First-principles data

Ca2Zr4Ru3O2 in I4/mmm was studied in r²SCAN, where its shear modulus equals 70 GPa and its Young's modulus equals 181 GPa.
Within r²SCAN, Zr4Zn2O in C2/m is found to have a volume of 17.6 Å³ per atom.
A (311)-oriented surface of zinc-blende gallium arsenide was studied in r²SCAN, where its surface energy equals 0.90 J/m². In experiments on GaAs (F-43m), the surface energy is 0.87 J/m² ((110) face, fracture energy, fracture experiments).
Within r²SCAN, Ca7Mn16BeAs16 (calcium manganese beryllium arsenide) in Pm, No. 6 is found to have a bulk modulus of 57 GPa.
Within r²SCAN, Cs2CaI4 (cesium calcium iodide) in I4/mmm, No. 139 is found to have a volume of 51.8 Å³ per atom.
A chlorine interstitial defect in chrysoberyl (beryllium aluminate) was studied in r2SCAN+rVV10, against HSE06's band edges, where its defect's donor level, below the conduction-band bottom equals 4.28 eV, its defect's acceptor level, above the valence-band top equals 4.09 eV and its defect's deepest level, from the nearer band edge equals 4.09 eV.
InTaF6 (indium tantalum fluoride) in R-3, No. 148 was studied in r²SCAN, where its shear modulus equals 8 GPa and its Young's modulus equals 21 GPa.
Within r²SCAN, Ba4Hf3O10 (barium hafnium oxide) in I4/mmm, No. 139 is found to have a theoretical least direct gap of 4.27 eV.
Zn2Fe3RhO8 (zinc iron rhodium oxide) in R-3m, No. 166 was studied in r2SCAN+U, where its shear modulus equals 67 GPa and its Young's modulus equals 180 GPa.
CsCl-type cesium bromide in Pm-3m, No. 221 was studied in r2SCAN+rVV10, where its density equals 4.57 g/cm³, its energy above competing phases equals -334 meV/atom and its cohesive energy equals 3.19 eV/atom. In the lab, CsBr (Pm-3m) shows a density of 4.44 g/cm³ (Tl-activated scintillator) and a cohesive energy of 591 kJ/mol (heats of formation).
Within r²SCAN, NiP (nickel monophosphide) in Cmc21, No. 36 (slab: large) (remark: −0.76 eV on another face) is found to have an adsorption energy of S by r2SCAN of -0.52 eV.
Ca2GaAl3O8 in Pm was studied in r²SCAN, where its magnetic moment equals 0.00 μB per atom.
Ca2Sn5Te8 (calcium tin telluride) in P4/mmm, No. 123 was studied in r²SCAN, where its volume equals 33.1 Å³ per atom.
Within HSE06, LiAl7O2N6 in P-3m1 is found to have a theoretical least direct gap of 2.86 eV.
Li4Sr2BiSbI2 in R3m was studied in the study of doping limits (r2SCAN+rVV10, against HSE06's band edges), where its p-type doping limit above the valence-band top equals 0.45 eV and its n-type doping limit below the conduction-band bottom equals -0.24 eV.
Within PBEsol, Pd5PtTe4 (palladium platinum telluride) in C2, No. 5 is found to have a density of 9.89 g/cm³, an energy above competing phases of 1 meV/atom and a states at Fermi level of 0.32 per eV per atom.
GdCuGe24Si32P5H in P1, No. 1 was studied in r²SCAN, where its shear modulus equals 58 GPa and its Young's modulus equals 140 GPa.
A (10-14)-oriented surface of TiNbMoN3 (titanium niobium molybdenum nitride) in R3c, No. 161 was studied in r²SCAN, where its surface energy equals 2.65 J/m².
A (013)-oriented surface of Cs2WO4 (cesium tungstate) in Pnma, No. 62 was studied in r2SCAN+rVV10, where its surface energy equals 0.33 J/m².
Within r2SCAN+U+rVV10, the (210) surface of CuZrO3 in P21/c is found to have a surface energy of 1.26 J/m².
Within LDA against the same mixture relaxed again, Zr2MoAl3 in P63/mmc (compare: mixture) is found to have an energy in LDA above the mixture of its competing phases of 62 meV per atom.
Within HSE06, Cu2Al4S7 (copper aluminum sulfide) in C2, No. 5 is found to have a volume of 19.9 Å³ per atom.
Within r²SCAN, a (10-13)-oriented surface of BaCa2O3 (barium calcium oxide) in P-3m1, No. 164 is found to have a surface energy of 0.65 J/m².
Within r²SCAN, Ni20Sn2GeB6 in Fm-3m, No. 225 is found to have a magnetic moment of 0.00 μB per atom.